Calculated properties

When the (210) surface of Ta3MnFe8Al4 (Pm-3m) is calculated with DFT-r2SCAN (remark: may be polar), the surface energy is 2.8 J/m^2.
When a (11-22)-oriented TmNb3O6 surface (P6322) is calculated with DFT-r2SCAN (remark: may be polar), the surface energy is 2.0 J/m^2.
When a (001)-oriented silver(I,III) oxide surface (P2/c) is calculated with DFT-r2SCAN, the surface energy is 0.7 J/m^2.
When the (010) surface of BaLaGaO4 (P212121) is calculated with DFT-r2SCAN, the surface energy is 1.1 J/m^2.